r²SCAN predicts that CoCr$_{4}$NiS$_{8}$(110) (F-43m, cubic) (terminated by NiCoCr$_{2}$S$_{4}$ over 2 S) has a WF of 5.53 eV.

r²SCAN gives Cr$_{3}$Ge(100) (Pm-3n, cubic) (terminated by Cr$_{2}$Ge over Cr) a WF of 4.66 eV.

r²SCAN gives the (10-10) surface of Y3Rh2AgIn3 (P-62m) (ending in YAgIn over In) a WF of 3.81 eV.

r²SCAN gives InMg$_{2}$Sr$_{3}$(0001) (P-3m1, trigonal) (terminated by half a layer of Mg over Sr and Mg) a WF of 2.71 eV.

r²SCAN predicts that AgCa$_{2}$Si$_{3}$(001) (Fmmm, orthorhombic) (terminated by AgSi over 2 Si) has a WF of 4.90 eV.

r²SCAN gives CaPtSi(201) (P2$_{1}$3, cubic) (terminated by Pt over Pt and Si) a WF of 3.84 eV.

r²SCAN predicts that the (010) surface of LuNiSn4 (Cmmm) (ending in 2 Sn over Ni) has a WF of 4.35 eV.

r²SCAN gives D022 Al$_{3}$Ti(112) (terminated by Al3Ti over Al3Ti) a WF of 4.21 eV.